Calculated properties

## reaction Si2H6* → SiH3SiH2* + H* on Si-terminated PtSi(011) (axes b < a < c) precovered with 3.8 CH2CHCH2 per nm², simulation cell of 1.58 nm² in the surface plane
optB88-vdW//rev-vdW-DF2 results
remark: the same calculation in rev-vdW-DF2 missed its lab check on clean surfaces' barriers; the saddle has no imaginary mode on a rigid slab; the barrier may be too low, as DFT didn't follow the whole path
activation barrier from the adsorbed reactant: 0.70 eV
reverse activation barrier from the separately adsorbed products: 1.49 eV
energy of the transition state relative to the gas-phase reactant: 0.18 eV

## hydroxylated alpha-phase Al2O3(1-102) carrying 4.1 on-top OH and 4.1 bridging OH per nm², etch step *Al + *OH + HCl(g) + H2O(g) → *Al-Cl + H2O(g) + H2O(g) (HCl turning OH into H2O, with H2O as the proton's relay), periodic slab with a lateral area of 1.22 nm²
r²SCAN+rVV10 results
highest occupied level of the slab (before the step, relative to vacuum): -6.54 eV
lowest unoccupied level of the slab (before the step, relative to vacuum): -1.35 eV

## amorphous HfO2 on an amorphous InGaZn4O7 substrate, O atom (bonded to 2 Zn at 1.92 to 1.97 Å and 2 In at 2.13 to 2.35 Å; 5.0 Å from the defect's centre; 2.9 Å into the amorphous InGaZn4O7 from the interface) at an O vacancy (charge 0; 0.6 Å into the amorphous InGaZn4O7 from the interface) in a stack
r²SCAN ΔSCF on HSE06 geometries results
remark: atoms' shifts narrowly missed their lab check; one small model of the interface
core-level O 1s binding-energy shift (relative to the same atom without the defect): 0.02 eV

## diamond cubic Si, Cr interstitial defect adjacent to a substitutional Zn dopant, charge -1, spin 5/2, about C3v symmetry, nucleus: Si with 4 Si at 2.32 to 2.36 Å, 4.83 Å from the atom with the most spin, mean of 3 alike
DD-PBE0 on HSE06 geometries results
remark: the isotropic part lacks core polarization
isotropic ²⁹Si hyperfine coupling a: -9.31 MHz
axial ²⁹Si hyperfine coupling b (A∥ = a + 2b): -0.52 MHz

## 2H-WS2 in P63/mmc, vacancy of S next to interstitial H, 2H polytype, at the measured lattice, charge -1, C3v symmetry
PBEsol results
remark: the ground state's spin is unsure
mean distance from H to 3 W neighbours (for the defect's H): 2.035 Å

## aqueous acid–base equilibrium [MoOF(OH)2(H2O)2] ⇌ H⁺ + [MoOF(OH)3(H2O)]⁻
PBE0-D3(BJ)/SMD//B3LYP-D4 with no outer waters and a literature proton hydration energy results
remark: the same calculation in ωB97M-V/SMD missed its lab check; the method's mean absolute error on like measurements is 4.1 log units
pKa at 25 °C: 4.5

## tetragonal SrTiO3 in I4/mcm, Mn on Ti's site, charge -1, spin 2, about C1 symmetry, nucleus: O with 1 Ti at 1.83 Å, 1 Mn at 2.09 Å and 4 Sr at 2.65 to 2.82 Å, 2.09 Å from the atom with the most spin, mean of 2 alike
HSE06 results
remark: some of the distortion may be the host's own
principal ¹⁷O hyperfine value (smallest in size): -14.4 MHz
principal ¹⁷O hyperfine value (middle in size): -14.5 MHz
principal ¹⁷O hyperfine value (largest in size): -19.9 MHz
core-polarization part of the isotropic ¹⁷O hyperfine coupling: 1.45 MHz

## the reaction Ir(C2H4)2(Cp)* → Ir(cyclo[CCHCHCHCH])(C2H4)2* + H* on Ir(100)
r²SCAN+rVV10//rev-vdW-DF2 results
remark: the same calculation in rev-vdW-DF2 missed its lab check
activation barrier from the adsorbed reactant: 0.51 eV
energy of the transition state relative to the gas-phase reactant: -1.49 eV

## cyclo[C(CC)CCHCHCH]* → cyclo[C(CC)CCCHCH]* + H* on Al/Ru-terminated RuAl(110)
harmonic transition-state theory on rev-vdW-DF2 results
remark: this method missed its lab check on barriers
log10 of the forward rate constant in s⁻¹ (200 °C): 4.7
log10 of the forward rate constant in s⁻¹ (300 °C): 6.2
log10 of the forward rate constant in s⁻¹ (400 °C): 7.3
log10 of the backward rate constant in s⁻¹ (300 °C, per site at unit coverages): 5.7

## reaction Cu(hfac)(vtms)* → Cu(vtms)* + hfac* on Al/Cu-terminated θ-CuAl2(101), hfac: hexafluoroacetylacetonate, vtms: vinyltrimethylsilane, SiC5H12
optB88-vdW//rev-vdW-DF2 results
remark: the same calculation in rev-vdW-DF2 missed its lab check
activation barrier from the adsorbed reactant: 0.06 eV
energy of the transition state relative to the gas-phase reactant: -2.42 eV

## (101) surface of α-cristobalite SiO2 with 4.9 Q³ silanols per nm², reaction O-WF5* + HCOOH → O-WF4(O2CH)* + HF (co-reactant's ligand exchange; following O-H* + WF6 → O-WF5* + HF; the grafted W is bonded to one O of the surface), periodic cell with a 1.63 nm² cross section
transition-state theory on RPBE//r²SCAN+rVV10 results
remark: r2SCAN+rVV10 missed its lab check on barriers; a higher saddle may lie on the way
log10 of the rate constant of crossing the barrier in s⁻¹ (from the adsorbed state, 300 °C): 0.4
log10 of the rate constant of crossing the barrier in s⁻¹ (from the adsorbed state, 400 °C): 2.1

## ordered Mg0.125Zn0.875Se in F-43m, substitutional S impurity at the Se site, ordered alloy, 16e site, 3 Zn + 1 Mg neighbours at a mean 2.47 Å
r2SCAN results
Bader charge of the S atom (defect charge 0): -1.14 e